- Al₂H₃F₃ (10-11) surface (R32): DFT-r2SCAN ionisation energy 7.17 eV
- ZnPdIn2Te4 (I-42m), (102) surface: DFT-r2SCAN ionisation energy 4.97 eV